{"formula": "*CH3CH + *O → *CH2CH + *OH on W(110)", "xc": "rev-vdW-DF2", "remark": "not checked against measurements", "ΔE_r (each adsorbed species calculated separately) [eV]": 0.48}
{"formula": "unsupported 8-cation-layer (011) slab cleaved from ferroelectric o-HfO2 (Pca21)", "case": "c as the polar axis, uptake of 3 NH3 per surface in a 37 Å² cell", "xc": "r2SCAN+rVV10", "remark": "not checked against measurements", "mean bond distance to the cations for 2-coordinate NH2 on the positively polarised face [Å]": 2.29, "average Bader charge of NH2 coordinated to 2 cations on the positively polarized surface [e]": -0.64, "mean Bader charge of NH3 bound to no cations (at the polarization's positive face) [e]": 0.01, "⟨d(M–NH3)⟩ for NH3 bound to 1 cation on the P+ face [Å]": 2.35, "average Bader charge of NH3 coordinated to 1 cation on the positively polarized surface [e]": 0.06, "mean d(M–O_3c) at the P⁺ surface [Å]": 2.10}
{"formula": "gas-phase reaction Mo(NtBu)2(StBu)2 + SiH4 → Mo(NtBu)2H(StBu) + SiH3(StBu)", "xc": "ωB97M-V//PBE0-D3(BJ)", "remark": "not checked against measurements", "reaction enthalpy at 298 K [kJ mol⁻¹]": 55.0, "ΔG_r at 298 K and 1 bar [kJ mol⁻¹]": 37, "ΔG_r at 500 K and 1 bar [kJ mol⁻¹]": 22, "ΔG_r at 700 K and 1 bar [kJ mol⁻¹]": 8}
{"formula": "amorphous In-Ga-Zn-O (In:Ga:Zn = 3:1:2)", "case": "O atom (bonded to 1 Ga and 2 Zn at 1.79 to 2.05 Å), sample 4, generated by quenching, no defect introduced", "xc": "r2SCAN meta-GGA", "remark": "such values missed their lab check; a learned potential made the glass", "¹⁷O quadrupolar coupling constant C_Q [MHz]": -2.22, "η_Q": 0.85}
{"formula": "reaction Ti(CH3C(CH2)CH3)CpCl2* → TiCpCl2* + CH3C(CH2)CH3* on Al-terminated γ-TiAl(110)", "xc": "r2SCAN+rVV10//rev-vdW-DF2", "remark": "the same calculation in rev-vdW-DF2 missed its lab check; the energy of spin polarization is rev-vdW-DF2's; may be too high, as its change with spin is borrowed; no saddle, as the path falls straight to the products; the slab's lower magnetic state isn't used", "E_max(proposed path) − E(adsorbed reactant) [eV]": 0.27}
{"formula": "MoO2F_ads on molybdenum (111)", "xc": "optB88-vdW//rev-vdW-DF2", "remark": "the same calculation in rev-vdW-DF2 missed its lab check", "adsorption energy (negative values indicate binding) [eV]": -6.58, "formation energy relative to Mo(s), HF(g), H2O(g) and H2(g) [eV]": -5.05}
{"formula": "α-cristobalite SiO2(101) (4.9 single silanols per nm²) with adsorbed PF3", "case": "molecular adsorption, coverage 0.61 nm⁻²", "xc": "rev-vdW-DF2//r2SCAN+rVV10", "remark": "the same calculation in r2SCAN+rVV10 missed its lab check", "E_ads (negative for stable adsorption) [eV]": -0.25}
{"formula": "single Nb atom on free-standing graphene with an O-doped divacancy (4 rim C atoms replaced by O)", "xc": "RPBE on r2SCAN+rVV10 geometries", "remark": "the same calculation in r2SCAN+rVV10 missed its lab check", "energy at the penetration transition state, referenced to the free atom [eV]": -2.41, "transition-state energy for passing through the sheet, relative to an adatom on the pristine sheet [eV]": -1.68}
{"formula": "corundum (Al2O3)", "case": "C–C defect pair (C_O–C_Al), charge -1, C1 symmetry, local vibrational mode: the highest of 3, shared by the defect's C and C", "xc": "r2SCAN meta-GGA", "kinetic energy distribution (KED) fraction for one of the two C atoms in the defect": 0.50, "fraction of the mode's kinetic energy on the other of the two defect C atoms": 0.48, "angle between the c axis and the displacement of one of the two C atoms in the defect [°]": 89}
{"formula": "gas-phase EI fragmentation HOI + e⁻ → [OH]⁺ + I + 2e⁻", "xc": "B2GP-PLYP-D3(BJ)//ωB97X-D3(BJ)", "remark": "not checked against measurements", "thermodynamic threshold (T = 0 K) [eV]": 14.84}
{"formula": "hydrogen-passivated (2×1) reconstruction of the germanium (001) surface, outside the reaction site", "case": "reaction SiH2* → Si* + H2(g) (elimination from an adsorbed fragment; the group's H leaves with one of its own H atoms) bridging the two atoms of one dimer (Ge and Ge), A = 2.56 nm² per surface cell", "xc": "RPBE//r2SCAN+rVV10", "remark": "not checked against measurements", "reaction energy to the separated products [eV]": 1.10, "reaction energy with products still adsorbed [eV]": 1.12, "product desorption energy [eV]": -0.02}
{"formula": "isolated neutral Na–Lu atom pair", "case": "lowest-energy state found, with respect to the isolated atoms", "xc": "scalar-relativistic Hartree-Fock", "remark": "not checked against measurements", "interaction energy at a separation of 2 Å [eV]": 3.424, "interaction energy at a separation of 2.2 Å [eV]": 2.023, "interaction energy at a separation of 2.4 Å [eV]": 1.192, "interaction energy at a separation of 2.6 Å [eV]": 0.703, "interaction energy at a separation of 2.8 Å [eV]": 0.386, "interaction energy at a separation of 3 Å [eV]": 0.125}
{"formula": "reaction GaO(g) → Ga(g) + O(g)", "xc": "PBE0-D3(BJ)//ωB97X-D3(BJ)", "remark": "not checked against measurements", "BDE at 0 K [eV]": 4.04}
{"formula": "Ta(SH)5(g) dissociating to Ta(SH)4(g) and SH(g)", "xc": "PBE0-D3(BJ)//ωB97X-D3(BJ)", "remark": "not checked against measurements", "BDE at 0 K [eV]": 2.52}
{"formula": "gas-phase reaction SiH3(NiPr2) → SiH2 + HNiPr2", "xc": "ωB97M(2)//PBE0-D3(BJ)", "remark": "not checked against measurements", "single-step enthalpy barrier at 298 K [kJ mol⁻¹]": 274.6}
{"formula": "breakdown of SiCl(CH3)2 already adsorbed on copper (111) into SiClCH3* and CH3*", "xc": "RPBE//rev-vdW-DF2", "remark": "not checked against measurements", "ΔE_r (each adsorbed species calculated separately) [eV]": 0.96}
{"formula": "reaction Rh(Cp)* → Rh(cyclo[CCHCHCHCH])* + H* on Si-terminated MnP-type RhSi(011) (axes b < a < c)", "xc": "rev-vdW-DF2", "remark": "this method puts whole depositions too far uphill", "ΔE_r (each adsorbed species calculated separately) [eV]": 0.37}
{"formula": "6.25 cat.% Al + 3.12 cat.% Ce co-doped tetragonal ZrO2 (P42/nmc) with compensating O vacancies on 1.56% of O sites", "case": "σ = 0, single SQS configuration, Zr29Al2CeO63", "xc": "DFT-LDA", "remark": "the same calculation in r2SCAN+rVV10 missed its lab check", "mean static dielectric constant at fixed strain": 33.1, "smallest eigenvalue of the static ε_r tensor at zero strain change": 28.1, "intermediate principal low-frequency dielectric constant at constant strain, ionic plus electronic": 34.5, "maximum principal value of the clamped static dielectric tensor (constant strain)": 36.6}
{"formula": "AlN", "case": "vacancy–S defect pair (Va_N–S_N), q = 0", "xc": "r2SCAN meta-GGA", "Bader atomic charge at a single Al site (distance to defect centre: 3.6 Å) [e]": 2.37, "Bader atomic charge at a single N site (distance to defect centre: 4.0 Å) [e]": -2.40, "Bader atomic charge at a single N site (distance to defect centre: 4.1 Å) [e]": -2.41, "Bader atomic charge at a single N site (distance to defect centre: 4.2 Å) [e]": -2.41, "Bader atomic charge at a single N site (distance to defect centre: 4.5 Å) [e]": -2.39, "Bader atomic charge at a single N site (distance to defect centre: 5.2 Å) [e]": -2.41}
{"formula": "aqueous-phase Si–N bond cleavage by H2O, aided by ethylenediamine, in the SiN_x model cluster Si(NH2)3-NHSiH3", "case": "plus 3 explicit H2O, etchant conc. 1 M, proceeding associatively on a path other than the lowest found", "xc": "r2SCAN-D4/SMD//B3LYP-D4", "remark": "this method missed its lab check; ωB97M-V's Si-N barriers are far below those from measured etch rates", "Gibbs energy of activation at 25 °C taken as the largest increase from the reactants or any preceding minimum [kJ mol⁻¹]": 54.7}
{"formula": "diamond cubic Si", "sg": "Fd-3m", "case": "vacancy of Si next to interstitial Li, net spin 2 μB at charge -1 and 1 μB at charge -2", "xc": "HSE06 hybrid DFT", "remark": "the spin is unsure; such values missed their lab check", "FWHM at 0 K of the luminescence from hole capture by a centre of charge -2 [eV]": 0.13}
{"formula": "electron-impact ion-pair formation from gas-phase Nb(SiH3)F4 giving Nb(SiH3)F3⁺ and F⁻", "xc": "ωB97M-V//ωB97X-D3(BJ)", "remark": "not checked against measurements; a ground state's spin is unsure", "thermodynamic threshold (T = 0 K) [eV]": 9.73}
{"formula": "an extra Sc atom in amorphous Al2O3", "case": "charge 0, mean over cells' lowest sites", "xc": "r2SCAN+rVV10 on r2SCAN geometries", "remark": "not checked against measurements; a learned potential made the glass; charge or spin leaves the guest in some cells; the glass settled further in some cells", "solution energy with respect to elemental bulk Sc [eV]": 0.61, "solution energy referenced to the isolated Sc atom [eV]": -3.59}
{"formula": "gaseous Nb(SiH3)Cl4", "xc": "PBE0-D3(BJ)", "μ [D]": 0.33, "highest occupied molecular orbital eigenvalue, ε_HOMO [eV]": -7.65, "theoretical HOMO–LUMO gap [eV]": 3.94, "zero-point energy (ZPE) [kJ mol⁻¹]": 78.9, "standard absolute molar entropy, 298 K [J/(mol K)]": 436, "ω of the strongest IR band (harmonic) [cm-1]": 842}